MACE-MPA-0 (machine-learned potential) predicts that the (001) surface of NiH (space group Fm-3m) (5.6 Å film) has a surface formation energy of 2.37 J/m^2.
PW91 gives the (111) surface of α′-Ag3In (space group Pm-3m) (14.7 Å film) (remark: doubtful: it includes the strain energy of another functional's geometry) a surface formation energy of 0.57 J/m^2.
DFT (LDA) gives the (100) face of PdRb₂Te₂ (space group Immm, no. 71) (slab thickness = 4.0 Å) a surface formation energy of 0.55 J/m^2.
DFT-PBE gives the (110) face of PdSe₂ (palladium diselenide) (space group Pa3̄, no. 205) (slab thickness = 8.8 Å) a surface formation energy of 0.48 J/m^2.
DFT (r2SCAN) gives the (001) face of VTa₂C₃ (space group Immm, no. 71) (slab thickness = 18.5 Å) (remark: doubtful: it includes the strain energy of another functional's geometry) a surface formation energy of 3.60 J/m^2.
RPBE gives the (111) face of Cu3Au-type Ir₃Nb (slab thickness = 9.1 Å) (remark: doubtful: it includes the strain energy of another functional's geometry) a surface formation energy of 2.34 J/m^2.
DFT-PBEsol predicts that the (101̄0) face of hexagonal cadmium telluride (slab thickness = 7.9 Å) has a surface formation energy of 0.23 J/m^2.
EAM (force field) predicts that the (110) surface of Fe2PtNi (space group Pmmm) (6.4 Å film) has a surface formation energy of 2.13 J/m^2.
DFT (r2SCAN) predicts that the (010) surface of WRuO4 (space group Cmmm) (13.7 Å film) (remark: doubtful: it includes the strain energy of another functional's geometry) has a surface formation energy of 1.22 J/m^2.
DFT-PBEsol gives the (100) face of CoTh₂N₃ (space group Immm, no. 71) (slab thickness = 7.0 Å) a surface formation energy of 2.11 J/m^2.
DFT-PBEsol predicts that the (110) face of ordered PbSe₀.₅Te₀.₅ (space group P4mm, no. 99) (slab thickness = 9.5 Å) has a surface formation energy of 0.25 J/m^2.
SevenNet-l3i5 (machine-learned potential) gives the (010) face of CrB-type YGe (slab thickness = 10.8 Å) a surface formation energy of 0.67 J/m^2.
PET-MAD-S 1.6 (machine-learned potential) gives the (010) surface of In3Ga2P3As2 (space group Imm2) (8.2 Å film) a surface formation energy of 0.67 J/m^2.
MACE-MPA-0+D3(BJ) (machine-learned potential) gives the (010) face of ordered Hf₀.₅Zr₀.₅O₂ (space group Pc, no. 7) (slab thickness = 5.0 Å) a surface formation energy of 1.70 J/m^2.
DFT (LDA) gives the (100) face of LaSbTe (space group P4/nmm, no. 129) (slab thickness = 4.4 Å) (remark: doubtful: it includes the strain energy of another functional's geometry) a surface formation energy of 0.70 J/m^2.
optB88-vdW gives the (100) face of C11b tungsten disilicide (slab thickness = 6.5 Å) (remark: doubtful: it includes the strain energy of another functional's geometry) a surface formation energy of 2.79 J/m^2.
PET-OMat-S (machine-learned potential) predicts that the (112̄0) face of MoTiN (space group P3m1, no. 156) (slab thickness = 7.5 Å) has a surface formation energy of 2.59 J/m^2.
SevenNet-l3i5 (machine-learned potential) gives the (110) face of Al₂NiPt (space group P4/mmm, no. 123) (slab thickness = 4.2 Å) a surface formation energy of 1.28 J/m^2.
WC gives the (0001) surface of trigonal Te (space group P3121) (6.0 Å film) (remark: doubtful: it includes the strain energy of another functional's geometry) a surface formation energy of 0.27 J/m^2.
DFT-PBE predicts that the (111) face of L12 Ag₃Au (slab thickness = 7.2 Å) has a surface formation energy of 0.80 J/m^2.
PET-OMat-S (machine-learned potential) predicts that the (110) face of B2 FeCo (space group Pm3̄m, no. 221) (slab thickness = 4.0 Å) has a surface formation energy of 2.28 J/m^2.
rVV10 predicts that the (110) surface of HfZrN2 (space group P4/mmm) (6.8 Å film) (remark: doubtful: it includes the strain energy of another functional's geometry) has a surface formation energy of 1.63 J/m^2.
PET-OMat-S+D3(BJ) (machine-learned potential) gives the (112̄0) face of Sr₂H₃I (space group P3̄m1, no. 164) (slab thickness = 6.4 Å) a surface formation energy of 0.60 J/m^2.
MS2 predicts that the (010) face of ordered Si₁.₅Ge₀.₅C (space group Cc, no. 9) (slab thickness = 5.1 Å) (remark: doubtful: it includes the strain energy of another functional's geometry) has a surface formation energy of 1.63 J/m^2.
DFT-PBE gives the (010) surface of In2Te2S (space group Cm) (4.3 Å film) a surface formation energy of 0.20 J/m^2.
MACE-MPA-0 (machine-learned potential) gives the (110) surface of FeNiB (space group Fmmm) (7.1 Å film) a surface formation energy of 2.61 J/m^2.
PET-OMat-S (machine-learned potential) gives the (001) face of NbTi₂N₃ (space group I4/mmm, no. 139) (slab thickness = 19.2 Å) a surface formation energy of 1.17 J/m^2.
DFT-PBE gives the (10-10) surface of CaAg4Bi2 (space group R-3m) (4.2 Å film) a surface formation energy of 0.59 J/m^2.
MEAM (force field) gives the (112̄0) face of L11 CuPt (space group R3̄m, no. 166) (slab thickness = 9.6 Å) a surface formation energy of 1.95 J/m^2.
SevenNet-0 (machine-learned potential) predicts that the (010) face of TiLa₂MgO₆ (space group P2₁/c, no. 14) (slab thickness = 11.1 Å) has a surface formation energy of 0.96 J/m^2.
r2SCAN+rVV10 gives the (112̄0) face of 2H-zinc sulphide (slab thickness = 3.8 Å) a surface formation energy of 0.54 J/m^2.
MACE-MPA-0 (machine-learned potential) gives the (001) face of rock salt thorium mononitride (slab thickness = 10.2 Å) a surface formation energy of 1.04 J/m^2.